First-principles data

| compound | space group | system | functional | remark | result |
|---|---|---|---|---|---|
| alpha-quartz SiO2 | P3221 | C on O's site next to a vacancy of O, net spin 1 μB at charge +1 and 2 μB at charge 0 | HSE06 | the spin is unsure; a lower electronic state was found; the carrier changes its orbital on the way; from an extrapolated curve; such barriers missed their lab check, and real ones can be far lower | classical e⁻ capture barrier (CCD curve crossing, q_initial = +1) 0.09 eV; classical barrier for hole capture at charge state 0 (configuration-coordinate diagram) 0.40 eV |
| amorphous In-Ga oxide (In:Ga = 1:2) | - | O atom (bonded to 2 In and 2 Ga; to 1 In and 2 Ga without the defect; 2.23 Å from the defect) at an O vacancy (charge +2; the missing O was bonded to 3 Ga; nearest metals Ga at 2.0 Å, Ga at 2.1 Å, Ga at 2.2 Å, In at 3.2 Å and Ga at 3.7 Å) | LAK on r2SCAN geometries | such values missed their lab check; a learned potential made the glass; includes a lasting rearrangement of the glass | ¹⁷O NMR quadrupolar coupling parameter C_Q -3.65 MHz |
| diffusion of the pair of substitutional B and a vacancy on Si sites along the Σ5 (310)[001] symmetric tilt grain boundary in fluorite CoSi2 | - | - | RPBE | not checked against measurements; a lower path may exist | ΔEm ([001]) 2.51 eV; ΔEm ([1-30]) 2.74 eV; minimum migration barrier over directions, relative to the bulk value 1.16 eV; migration barrier in the easiest direction minus the bulk's, plus the segregation energy -0.93 eV |
| 2-atom Mn cluster adsorbed on Si(111) whose top Si atoms each carry one CH3 | - | unreacted with the surface | PBEsol | the same calculation in r2SCAN+rVV10 missed its lab check; may include a change of the surface itself; an atom lies within the surface; rests on an intact structure that is metastable against reacting with the surface; the program warned about an electronic state; the flat form isn't level | total energy difference, heaped or upright configuration minus flat-lying configuration -0.59 eV |
| [Co(H2O)6]²⁺ + C5HF6O2⁻ = [Co(C5HF6O2)(H2O)4]⁺ + 2 H2O (aqueous) | - | ligand, in any protonation state: hexafluoroacetylacetonate | ωB97M-V/SMD//B3LYP-D4 with no outer waters | this method missed its lab check; the method's mean absolute error on like measurements is 9.3 log units | log₁₀ K_bind (25 °C) 7.1; standard free energy of reaction (ΔG°_r, 25 °C) -40.5 kJ/mol |
| AsGa | - | Na-for-Ga substitution, net spin 0 μB at charge 0 and 1 μB at charge -1 | HISS | the spin is unsure; may be a broken-symmetry spin state; from an extrapolated curve; such values missed their lab check | relaxation energy in charge state 0, from the equilibrium geometry of charge state -1 0.29 eV; mean number of phonons emitted (Huang–Rhys factor) on relaxing in charge state 0 from the charge -1 geometry 25 |
| vapor-phase conversion of SiH(CH3)3 and SiH4 into SiH2(CH3)2 and SiH3CH3 by exchange of ligands | - | - | ωB97M-V//ωB97X-D3(BJ) | - | Eckart tunnelling factor κ at 100 °C for the highest TS 1.2; Eckart tunnelling factor κ at 200 °C for the highest TS 1.1; Eckart tunnelling factor κ at 300 °C for the highest TS 1.1; Eckart tunnelling factor κ at 400 °C for the highest TS 1 |
| amorphous InGaZnO_x (In/Ga/Zn molar ratio 1/2/1) | - | O atom (bonded to 1 In, 1 Ga and 2 Zn; 3.60 Å from the defect) at an O vacancy with one H 2.3 Å away (charge -1; as H on metal; the missing O was bonded to 1 In, 2 Ga and 1 Zn; the metals nearest to the vacant site are Ga at 1.6 Å, In at 1.7 Å, Ga at 2.5 Å, Zn at 2.6 Å and In at 3.7 Å) | HSE06 on r2SCAN geometries | such values missed their lab check; a learned potential made the glass; metals trap two of the electrons, and in HSE06 such forms are almost never as stable as charge +1 | ¹⁷O NMR quadrupolar coupling parameter C_Q 1.47 MHz |
| Rh(CH2CHCH2)3 on O-precovered Rh(111) (10.2 O/nm²) | - | 1.57 nm² cell | r2SCAN+rVV10//rev-vdW-DF2 | the same calculation in rev-vdW-DF2 missed its lab check on clean surfaces; an adsorbed state may be short-lived; it may split as it lands; the slab's lower magnetic state isn't used; it binds differently on the clean surface | weakening of adsorption relative to the clean surface (positive if weaker) 0.37 eV |
| gaseous AlMe2(hmds) | - | name: (bis(trimethylsilyl)amido)dimethylaluminium | binary-encounter-Bethe (BEB) theory on G0W0 levels//ωB97X-D3(BJ) | this method missed its lab check | maximum total electron-impact ionization cross section 38.1 Å² |
| clean monoclinic ZrO2(001) slab | - | surface Zr atom (bonded to 6 O, and to O of the adsorbate; 1.1 Å below the adsorbate-free surface's top heavy atom) beside reacted MeOH (split into CH3O (on Zr) and H (on O)), coverage 0.93 per nm² | PBEsol ΔSCF on r2SCAN+rVV10 geometries | its lab check passed, but had no case like this; the surface is metastable, as it has a lower form; its calibration, in a metal, may not carry over; other products may be lower; less sure for a transition metal in a compound | Zr 3d5/2 binding energy (referenced to the vacuum level of the adsorbate-free surface, calibrated to one measured line) 187.22 eV |
| amorphous In-Zn-O with In:Zn = 1:3 | - | In atom (bonded to 6 O; to 5 O without the defect; 3.62 Å from the defect) at an O vacancy holding two H (charge +2; as one H on metal and a hydroxyl; the missing O was bonded to 3 In and 1 Zn; nearest metals Zn at 1.7 Å, In at 2.0 Å, In at 2.6 Å, In at 3.0 Å and In at 3.6 Å) | LAK on r2SCAN geometries | such values missed their lab check, which had only other elements; a learned potential made the glass | ¹¹⁵In C_Q -208 MHz |
| cubic Ge | #227 | Co interstitial at the perfect screw (0°) dislocation, Burgers vector 1/2⟨110⟩, line along ⟨110⟩, core structure: glide set, reconstructed with a double period, one defect per 16.1 Å of line | r2SCAN | this method missed its lab check in Si | segregation energy to the dislocation for charge state 0, sign chosen so that positive means attraction 1.07 eV |
| reaction Ta((CH3)3CNH)(NH2)* + H* → Ta(NH2)* + (CH3)3CNH2* on ε-TaN(10-11) | - | - | non-spin-polarized r2SCAN+rVV10//rev-vdW-DF2 | the same calculation in rev-vdW-DF2 missed its lab check; these minima needn't be the lowest | forward energy barrier measured from the nearest reactant-side minimum along the reaction path 2.094 eV; reverse barrier from the local minimum just after the transition state 0.348 eV |
| SiHMe3 adsorbed on fluorinated wurtzite ZnO(10-10), with 11.9 F per nm² | - | coverage 0.75 per nm², intact | rev-vdW-DF2//r2SCAN+rVV10 | not checked against measurements; the surface is metastable, as it has a lower form | Ead (negative values indicate attraction to the surface) -0.52 eV |
| theta-Al2O3 | - | complex formed by a Hf-for-Al substitution and a Hf-for-Al substitution, charge +1, spin 1/2, on the Al site with 6 O at a mean 1.93 Å and the Al site with 6 O at a mean 1.93 Å, about Cs symmetry, nucleus: Al with 4 O at 1.74 to 1.75 Å, 3.31 Å from the atom with the most spin | PBEsol on HSE06 geometries | - | quadrupole coupling constant CQ(²⁷Al) 3.46 MHz; spin density integrated over the atom's Voronoi cell 0.004 electrons |
| Ru(cymene) adsorbed on Ru(10-15) precovered with 8.9 O per nm² | - | 1.69 nm² cell, cymene: p-cymene | r2SCAN+rVV10//rev-vdW-DF2 | the same calculation in rev-vdW-DF2 missed its lab check on clean surfaces; the layer has a lower arrangement that the search missed; the search may have missed a lower arrangement of the layer | formation energy referenced to solid Ru and gas-phase CH4 and H2 6.85 eV |
| hydroxylated (0001) surface of hexagonal La2O3 with 10.0 OH groups per nm² | - | surface O atom (bonded to 3 La, and to Al of the adsorbate; 0.3 Å below the adsorbate-free surface's top heavy atom) beside the adsorbed product of the step O-AlCl2* + H2O → O-AlCl(OH)* + HCl (earlier: AlCl3 monomer binds at O-H and loses Cl as HCl), coverage 0.83 per nm² | PBEsol ΔSCF on r2SCAN+rVV10 geometries | its lab check passed, but had no case like this; one of several forms of this termination; the surface is metastable, as it has a lower form; the product may have lower forms; a little less sure, as it converged slowly | O 1s binding energy (referenced to the vacuum level of the adsorbate-free surface, calibrated to one measured line) 532.99 eV |
| SiO2 on Si0.75Ge0.25(001) pseudomorphic to Si | - | Si dangling bond (backed by two Si and one Ge, a centre of the Pb family) with added NH2 near the interface, 0.9 Å into the Si0.75Ge0.25 from interface 1 | r2SCAN | one site in one model; the site was built around H, so may be tight; a lower structure may be missing; not checked against measurements | reaction energy for passivation exchanging atoms with gas-phase N2 and H2, Fermi level at mid-gap of Si0.75Ge0.25, exothermic negative -2.24 eV; reaction energy of passivation by NH3 with 1/2 H2 released (negative if exothermic), EF at mid-gap of Si0.75Ge0.25 -1.25 eV |
| dangling bond of N3≡Ga• type near the SiO2 interface with both polar faces of GaN | - | 0.7 Å into the GaN from interface 1, the Ga face, (0001), of GaN against SiO2, total charge 0, reaction: among the atoms of Ga-F + H2O, a step that breaks Ga-F, Ga-O and Ga-O and forms Ga-O, Ga-O and Ga-F | HISS + transition-state theory with a kT/h prefactor | one path at one site in one model; a more direct path may be much lower; not checked against measurements | log10 of the forward rate per second at 125 °C 9.5; log10 of the forward rate per second at 400 °C 11.1; log10 of the reverse rate per second at 125 °C -9.4; log10 of the reverse rate per second at 400 °C 0.0 |
| gas-phase ion-pair formation e⁻ + Sn(allyl)Cl3 → SnCl3⁻ + allyl⁺ + e⁻ | - | - | CCSD(T)//ωB97X-D3(BJ) | not checked against measurements | Eth (thermochemical, 0 K) 6.30 eV |
| reaction Co(iPr-dad)2* → Co(CH3CH(CH3)NCHCNCH(CH3)CH3)(iPr-dad)* + H* on Co/Si-terminated CoSi(100) precovered with 5.1 Cl per nm² | - | 1.56 nm² cell, iPr-dad: 1,4-diisopropyl-1,4-diazabutadiene | rev-vdW-DF2 | this method missed its lab check on clean surfaces' barriers; the barrier may be far too high, as the path may not begin at the reactant's lowest pose; any barrier to entering the layer is left out | transition-state energy referenced to the vapor-phase reactant -1.15 eV |
| gaseous Si(OMe)3(OtBu) | - | name: (tert-butoxy)trimethoxysilane | binary-encounter-Bethe (BEB) theory on G0W0 levels//ωB97X-D3(BJ) | not checked against measurements | electron energy at the ionization cross section maximum 80 eV |
| fully OH-capped 4H-SiC(0001) surface, one OH per topmost Si | - | ordered monolayer of the silanetriol C12H25F3O3Si (O-H* + R-Si(OH)3 → O-Si(OH)2R* + H2O, R = 12,12,12-trifluorododecyl), 3.49 molecules per nm², 2 per cell | BEEF-vdW on rev-vdW-DF2 geometries | this kind of calculation missed its lab check; on the hexagonally stacked one of this polytype's two terraces; such changes were mostly too negative; the silanes aren't cross-linked; the uncoated slab has two close forms, which differ in work function | vacuum level shift ΔE_vac on coating, excluding band bending 2.13 eV |